Simulation summary

Within rev-vdW-DF2, the band of the Mo-O stretch of O bonded to Mo (one mode per cell) at the reacting site after the step O-MoOCl3* + NH3 → O-MoOCl2(NH2)* + HCl (earlier: MoOCl4 binds at O-H and loses Cl as HCl) on α-cristobalite SiO2(101) with 4.9 single silanols per nm² (1.6 nm² cell) (remark: the product may have lower forms) is found to have a mean internuclear distance r of the bonds taking part in the stretch of 1.666 Å.
the metathesis reaction MoH3Cl + SiH4 → MoH4 + SiH3Cl in the gas phase was studied in PW6B95-D3(BJ)//ωB97X-D3(BJ) (remark: not checked against measurements), where its Δ_rH(298 K) equals 74.5 kJ/mol.
A Zn atom (bonded to 4 O; 3.36 Å from the defect) at interstitial H (charge -1; as H on metal; nearest metals Zn at 1.7 Å, In at 1.9 Å, Zn at 2.7 Å, Zn at 2.8 Å and Zn at 3.0 Å) in a-InZnO (In:Zn = 1:5) was studied in r²SCAN (remark: not checked against measurements; a learned potential made the glass; usually not the lowest form at this charge; includes a lasting rearrangement of the glass; without the cell's charged background, about 0.2 eV higher per unit of positive charge; with the core hole its sign may differ), where its Zn 1s BE shift (initial state only) vs. mean Zn BE of the defect-free film equals -0.11 eV and its defect-induced initial-state shift in the Zn 1s binding energy of the same atom equals 0.18 eV.
Within r2SCAN ΔSCF, an O atom (neighbours Ga at 1.85 Å (which has 5 O), Ga at 1.87 Å (5 O), In at 2.21 Å (5 O)) in amorphous In-Ga-Zn oxide (In:Ga:Zn = 2:3:1) (defect-free, quenched sample 8) (remark: not checked against measurements; a learned potential made the glass) is found to have a core-electron binding energy shift ΔCEBE of O 1s from the O mean in the defect-free film of -0.11 eV.
Brittle cleavage along a (100) sheet of Ca solutes occupying Mo lattice sites in Mo (space group #229) (Ca areal density 2.52 nm⁻², i.e. 1 per 4 in-plane primitive cells, uncharged cell, interlayer spacing 1.58 Å at the cut) was studied in r²SCAN (remark: not checked against measurements; r2SCAN probably overstates the clean faces' magnetism), where its relaxed cleavage energy (sum over both faces) equals 4.96 J/m^2.
Within RPBE on r2SCAN geometries, the point defect La_Ta in TaSi2 (space group #180) (remark: not checked against measurements) is found to have a dissolution energy of La with elemental bulk La and Ta as reference states of 3.78 eV.
the reaction Ru(C2H5)Cp(CO)2* → Ru(C2H5)(CO)2* + (Cp)* on Ru(10-15) precovered with 1.8 (Cp) per nm² (in-plane cell area 1.69 nm²) was studied in optB88-vdW//rev-vdW-DF2 (remark: the same calculation in rev-vdW-DF2 missed its lab check on clean surfaces' barriers; the barrier may be far too high, as the path may not begin at the reactant's lowest pose; DFT didn't follow the whole path), where its reaction barrier measured from the adsorbed reactant equals 1.45 eV and its E_TS relative to the gas-phase reactant equals -1.75 eV.
Within r2SCAN on HSE06 geometries, the point defect Ru_Al in wurtzite AlN (space group #186) (charge 0, spin 1/2, about C1 symmetry, nucleus: Al with 4 N at 1.88 to 1.91 Å, 3.21 Å from the atom with the most spin) (remark: the isotropic part lacks core polarization) is found to have an a_iso(²⁷Al) of 11.0 MHz and a ²⁷Al anisotropic hyperfine constant b (A∥ = a + 2b) of 0.79 MHz.
Within PBE0-D3(BJ)//ωB97X-D3(BJ), the pre-reactive complex of the abstraction Zn(CH3)2 + Cl → Zn(CH2)(CH3) + HCl in the gas phase (doublet spin state) (remark: not checked against measurements) is found to have a H − H(separated reactants) at 298 K of -171.6 kJ/mol.
Within GGA-PBEsol, amorphous Ti72Si18O10 (melt-quenched) (remark: a learned potential made the glass) is found to have a typical O–O NN distance of 2.88 Å, a typical separation between each O atom and its closest Si atom of 3.17 Å, a typical separation between each O atom and its closest Ti atom of 2.01 Å, a typical Si–Si NN distance of 3.40 Å, a typical separation between each Si atom and its closest Ti atom of 2.51 Å and a typical Ti–Ti NN distance of 2.65 Å.
Within PBE0-D3(BJ)/SMD//B3LYP-D4, attack by H2PO4⁻(aq) on the SiON model cluster Si(NH2)3-OSiH3 with rupture of the Si–O bond (3 extra explicit H2O, [etchant] = 1 M, associative pathway) (remark: this method missed its lab check; probably overstates the barrier, as another protonated group would leave first) is found to have a Gibbs free energy barrier at 25 °C (largest rise from the reactants or any preceding minimum) of 93.7 kJ/mol and a log10(k_Eyring/s⁻¹) per bond at 25 °C with 1 mol/L etchant of -3.6.
Within ωB97M-V without VV10//ωB97X-D3(BJ), gaseous Ti(OMe)4(NHMe2) (name: (dimethylamine)tetramethoxotitanium) is found to have a permanent dipole moment (PDM) of 1.77 D.